Computed values

CSe2TaV (space group P3m1); LDA (VWN); DOS within ~0.2 eV of EF: 0.226 states/eV per atom